Calculated properties

1. Sc8BiSb2 in C2/m: DFT (r2SCAN) net spin moment 0.00 μB/atom
2. Li2CoSnO4 in C2: r2SCAN+U net spin moment 0.00 μB/atom
3. KNaFeO3 in C2/c: r2SCAN+U net spin moment 0.00 μB/atom
4. Tl2Ni2NpS4 in C2/m: DFT (r2SCAN) net spin moment 0.00 μB/atom
5. Co2Ni6Rh in C2/m: DFT (r2SCAN) net spin moment 1.03 μB/atom
6. Li3Mn2USe6 in C2/m: DFT (r2SCAN) net spin moment 0.92 μB/atom
7. Ba4CaNb3O12 in Im-3m: DFT (r2SCAN) net spin moment 0.05 μB/atom
8. HfTiPd2 in P4/mmm: DFT (r2SCAN) net spin moment 0.00 μB/atom
9. TlCuCl2F in I4/mcm: DFT (r2SCAN) net spin moment 0.00 μB/atom
10. ZnFeF5·2H2O in Imma: r2SCAN+U net spin moment 0.00 μB/atom
11. V3WMn2 in P4/mmm: DFT (r2SCAN) net spin moment 0.00 μB/atom
12. SrLa3V4O16 in P-4m2: DFT (r2SCAN) net spin moment 0.04 μB/atom
13. GdTc4Ge2 in Cmmm: DFT (r2SCAN) net spin moment 0.00 μB/atom
14. Cs2NaAg3F12 in R-3: DFT (r2SCAN) net spin moment 0.00 μB/atom
15. Tl2Ca2RuO6 in C2/m: DFT (r2SCAN) net spin moment 0.18 μB/atom
16. Ag2Bi2NpS6 in C2/m: r2SCAN+rVV10 net spin moment 0.00 μB/atom
17. LiBi2IrO6 in P21/c: DFT (r2SCAN) net spin moment 0.00 μB/atom
18. Sc3Mg2Cu in P4/mmm: DFT (r2SCAN) net spin moment 0.00 μB/atom
19. V6FeGe in Pm-3: DFT (r2SCAN) net spin moment 0.00 μB/atom
20. Li2MgCoCl6 in R3: r2SCAN+U net spin moment 0.00 μB/atom
21. Sr2PbO4-type manganese orthogermanate: r2SCAN+U net spin moment 0.00 μB/atom
22. Na3Cr2TiS6 in C2/m: DFT (r2SCAN) net spin moment 0.00 μB/atom
23. SrNiIrSi2 in I-4m2: DFT (r2SCAN) net spin moment 0.00 μB/atom
24. FePd7Cu4 in P-3m1: DFT (r2SCAN) net spin moment 0.00 μB/atom
25. RbNaCoI4 in P21/m: r2SCAN+U+rVV10 net spin moment 0.00 μB/atom
26. MgHfCoPt in F-43m: DFT (r2SCAN) net spin moment 0.00 μB/atom
27. KV5S8 in Cm: DFT (r2SCAN) net spin moment 0.14 μB/atom
28. ZrCo3Al2 in P4/mmm: DFT (r2SCAN) net spin moment 0.00 μB/atom
29. Sc6Co5Pd in Cmmm: DFT (r2SCAN) net spin moment 0.15 μB/atom
30. MgInNpCl6 in P-31c: r2SCAN+rVV10 net spin moment 0.44 μB/atom
31. SrCa7Mn6Al2O20 in P1: r2SCAN+U net spin moment 0.22 μB/atom
32. Y3CoSi3 in C2/m: DFT (r2SCAN) net spin moment 0.00 μB/atom